| Formula | Case | Functional | Remark | Result |
|---|---|---|---|---|
| clean α-Al$_2$O$_3$(0001) slab | surface Al atom (bonded to 3 O, and to N of the adsorbate; 0.5 Å above the adsorbate-free surface's top heavy atom) beside the adsorbed product of the step SiMe3(NMe2) → SiMe3* + NMe2*, 0.73 nm⁻² coverage | r2SCAN ΔSCF on r2SCAN+rVV10 geometries | its lab check passed, but had no case like this; the product may have lower forms | Al 2p3/2 binding energy shift relative to the substrate peak -1.59 eV; initial-state contribution to the Al 2p3/2 core-level shift relative to the substrate peak -1.85 eV; Al 2p3/2 final-state shift vs. the substrate line 0.26 eV |
| clean NiAl(110) | surface Al atom (bonded to 6 Ni and 4 Al, and to In of the adsorbate; 0.1 Å below the adsorbate-free surface's top heavy atom; one of 2 alike) beside reacted InMe3 (split into C2H6In (on Al and Ni) and CH3 (on Al and Ni)), 1.08 nm⁻² coverage | RPBE ΔSCF on r2SCAN+rVV10 geometries | its lab check passed, but had no case like this; other products may be lower | Al 2p3/2 binding energy shift relative to the substrate peak -0.01 eV |
| bare RuAl(110) | surface Al atom (bonded to 6 Ru and 4 Al, and to Cl of the adsorbate; level with the adsorbate-free surface's top heavy atom) beside reacted BCl3 (split into BCl2 (on Ru) and Cl (on Al and Ru)), coverage 1.00 per nm² | r2SCAN ΔSCF on r2SCAN+rVV10 geometries | its lab check passed, but had no case like this; other products may be lower | Al 2p3/2 binding energy shift relative to the substrate peak 0.95 eV; initial-state contribution to the Al 2p3/2 core-level shift relative to the substrate peak 1.01 eV; Al 2p3/2 final-state shift vs. the substrate line -0.06 eV |
| AlN(10-10), with one NH2 on each top Al and one H on each top N | Al atom (in C2H6Al; bonded to 2 C, and to 2 N of the surface) of the adsorbed product of the step N-H* + AlMe3 → N-AlMe2* + CH4, coverage 1.08 per nm² | HSE06 ΔSCF on r2SCAN+rVV10 geometries | its lab check passed, but had no case like this; the product may have lower forms | Al 2p3/2 binding energy shift relative to the substrate peak -0.24 eV |